Computed values

cubic Rb2AgAlI6 (Fm-3m, #225) was studied in mTASK (remark: doubtful), where its directionally averaged hole effective mass (harmonic mean) equals 0.467 m_e.

cubic Rb2NaRhF6 (Fm-3m, #225) (at the lattice parameters of K2NaRhF6) was studied in DFT-PBEsol (remark: doubtful), where its directionally averaged hole effective mass (harmonic mean) equals 6.346 m_e.

tetragonal RbHgF (P4/nmm, #129) was studied in PBEsol+D3 (remark: doubtful: it relaxed to a cell whose proportions differ from the given one's by over 8%), where its directionally averaged hole effective mass (harmonic mean) equals 0.665 m_e, its G_Hill equals 17.75 GPa, its aggregate Young's modulus Y (VRH) equals 46.19 GPa, its single-crystal elastic constant C11 equals 61.01 GPa and its single-crystal elastic constant C12 equals 39.31 GPa.

monoclinic BeZnTeS (Cm, #8) was studied in DFT-PBEsol, where its directionally averaged hole effective mass (harmonic mean) equals 0.311 m_e, its G_Hill equals 37.22 GPa, its aggregate Young's modulus Y (VRH) equals 94.32 GPa, its highest Γ-point phonon frequency of the simulation cell equals 536.6 1/cm, its BeZnS2–BeZnTe2 mixing energy (Cm endmembers as reference) equals 56.39 meV/atom and its Voigt-Reuss-Hill Poisson ratio ν_VRH equals 0.267.

Within DFT-r2SCAN, tetragonal Rb2MnF5Br (I4mm, #107) is found to have a directionally averaged hole effective mass (harmonic mean) of 1.760 m_e and a largest on-site spin moment of 2.623 Bohr magnetons.

monoclinic ordered Zn0.5Cd0.5AlAsO (P2_1, #4) was studied in DFT-PBEsol, where its directionally averaged hole effective mass (harmonic mean) equals 0.607 m_e, its G_Hill equals 26.25 GPa, its aggregate Young's modulus Y (VRH) equals 70.94 GPa, its highest Γ-point phonon frequency of the simulation cell equals 654.5 1/cm, its ZnAlAsO–CdAlAsO mixing energy (Pca21 endmembers as reference) equals -2.031 meV/atom and its Voigt-Reuss-Hill Poisson ratio ν_VRH equals 0.351.

Within DFT-PBEsol, monoclinic OsRuAs4 (P2/m, #10) (remark: doubtful) is found to have a directionally averaged hole effective mass (harmonic mean) of 0.862 m_e.

Within rVV10, monoclinic ordered Zr0.5Ti0.5SeS2 (Pm, #6) is found to have a directionally averaged hole effective mass (harmonic mean) of 0.396 m_e, a G_Hill of 23.35 GPa, an aggregate Young's modulus Y (VRH) of 59.02 GPa, a highest Γ-point phonon frequency of the simulation cell of 527.6 1/cm, a ZrTiS6–ZrTiSe6 mixing energy (Pm endmembers as reference) of 19.69 meV/atom and a Voigt-Reuss-Hill Poisson ratio ν_VRH of 0.264.